Computed values

Task: estimate the DFT (r2SCAN) result for SnZn2Y2 (P4/mbm).
Answer: formation energy from the elements -0.59 eV per atom

Task: estimate the DFT (r2SCAN) result for Be2Cs3F8 (R-3m).
Answer: formation energy from the elements -3.04 eV per atom

Q: What does DFT (r2SCAN) give for Ga4NbTi2 (I4/mmm)?
A: The formation energy from the elements is -0.43 eV per atom.

Task: estimate the DFT (r2SCAN) result for Cu2ZrSc (Pm).
Answer: formation energy from the elements -0.19 eV per atom

Q: What does DFT (r2SCAN) give for AuIr2RhLa6 (R3)?
A: The formation energy from the elements is -0.70 eV per atom.

Task: estimate the DFT (r2SCAN) result for Ta5GaGe2 (I4/mcm).
Answer: formation energy from the elements -0.40 eV per atom

Q: What does DFT (r2SCAN) give for CeLiNaF6 (P-31c)?
A: The formation energy from the elements is -3.55 eV per atom.

Q: What does DFT (r2SCAN) give for AlBeNa3Si2O8 (P21212)?
A: The formation energy from the elements is -2.83 eV per atom.

Q: What does r2SCAN+U give for Na2FeSnO4 (P2/m)?
A: The formation energy from the elements is -1.85 eV per atom.

Q: What does DFT (r2SCAN) give for Al3PtY (Pnma)?
A: The formation energy from the elements is -0.88 eV per atom.

Task: estimate the r2SCAN+U result for Ta6U2O19 (Cmcm).
Answer: formation energy from the elements -3.31 eV per atom

Q: What does r2SCAN+rVV10 give for C7H9ClN4O2 (P-1)?
A: The formation energy from the elements is -0.12 eV per atom.